First-principles data

We ran DFT-HSE06 on the (0001) surface of Ag6Al (R-3) (7.0 Å film) and found that its work function φ is 4.6 eV.

When tetragonal TiZr$_{2}$Ga$_{2}$ (P4/mbm) is calculated with DFT-PBEsol, the net magnetization is 0.2 μB/atom.